- InGaMgSe4 in R3m, rhombohedral: DFT-r2SCAN Voigt–Reuss–Hill shear modulus 17.74 GPa, isotropic Young's modulus in the Voigt–Reuss–Hill (VRH) scheme 46.38 GPa, C11 81.78 GPa, C12 36.07 GPa, C13 21.58 GPa, C33 52.64 GPa
- FeRu7 in Fm-3m, cubic: MACE-MPA-0 (machine-learned potential) Voigt–Reuss–Hill shear modulus 176.4 GPa, isotropic Young's modulus in the Voigt–Reuss–Hill (VRH) scheme 438.1 GPa, C11 448.7 GPa, C12 199.5 GPa, C44 222.8 GPa, VRH Poisson's ratio 0.242
- SrGeCl6 in Fm-3m, cubic: DFT-PBEsol Voigt–Reuss–Hill shear modulus 8.28 GPa, isotropic Young's modulus in the Voigt–Reuss–Hill (VRH) scheme 22.42 GPa, C11 66.12 GPa, C12 5.47 GPa, C44 2.01 GPa
- Cu2InBTe4 in I-4: SevenNet-0 (machine-learned potential) Voigt–Reuss–Hill shear modulus 12.86 GPa, isotropic Young's modulus in the Voigt–Reuss–Hill (VRH) scheme 35.63 GPa, C11 62.35 GPa, C12 44.85 GPa, C13 46.64 GPa, C33 66.01 GPa